Simulation summary

Q: What does r²SCAN-D4//ωB97X-D3(BJ) give for the gas-phase dissociative electron attachment e⁻ + i-C3F7CN → (CF3)2CCN + F⁻ (parent molecule: heptafluoroisobutyronitrile) (remark: not checked against measurements)?
A: The minimum energy thermochemically required for the reaction at 0 K is 0.61 eV.

Q: What does B2GP-PLYP-D3(BJ)//ωB97X-D3(BJ) give for the electron-impact fragmentation of Mo(O)H gas into the cation MoH⁺ and the atomic anion O⁻ (remark: not checked against measurements)?
A: The minimum energy thermochemically required for the reaction at 0 K is 12.25 eV.